DFT (PBEsol) run on SmS2 in P21/c finished: average bond length from Sm to its 9 closest atoms = 2.905 angstrom